Simulation summary

(112̄0)-oriented SrHSBr surface (P6₃mc), 4.7 Å thick; PBEsol; E_surf: 0.27 J/m²
(010)-oriented KZrSe₂F surface (P2₁/m), 7.7 Å thick; HISS (remark: doubtful: it includes the strain energy of another functional's geometry); E_surf: 0.47 J/m²
(100)-oriented Ti₆RhNi₅ surface (C2/m), 12.7 Å thick; MACE-MPA-0 (machine-learned potential); E_surf: 1.83 J/m²
(101̄0)-oriented TiNb₂Ru₃ surface (P3̄m1), 7.6 Å thick; r2SCAN+SOC; E_surf: 2.43 J/m²
CuBSSe (Cc), (010) surface, 10.8 Å film; PBEsol; E_surf: 0.41 J/m²
(100)-oriented Zr₅Ru surface (C2/m), 15.4 Å thick; r2SCAN; E_surf: 1.61 J/m²
(112̄0)-oriented CsCdTlCl₆ surface (P312), 10.2 Å thick; HISS (remark: doubtful: it includes the strain energy of another functional's geometry); E_surf: 0.13 J/m²
(100)-oriented YZnGa₃ surface (I4mm), 12.5 Å thick; N12 (remark: doubtful: it includes the strain energy of another functional's geometry); E_surf: 0.89 J/m²